| Formula | Functional | Work of separation W$_{sep}$ [J m-2] | Minimum interfacial distance [angstrom] | Contact potential difference [eV] |
|---|---|---|---|---|
| P63/mmc Ti2InN(0001) on Fm-3m Au(111) | r2SCAN+rVV10 | 4.24 | 2.60 | -0.408 |
| fcc platinum(111) deposited on hexagonal chromium antimonide (0001), lattice match 2 | r2SCAN+rVV10 | 3.55 | 2.40 | 2.40 |